First-principles data

- β-sodium aluminum dioxide: derived from AFQMC on cohesion (with the RPA's size correction) correlation contribution to E_coh 1.60 eV per atom
- Sr3Al2O6 [I4/mmm]: derived from AFQMC on cohesion (with the RPA's size correction) correlation contribution to E_coh 1.86 eV per atom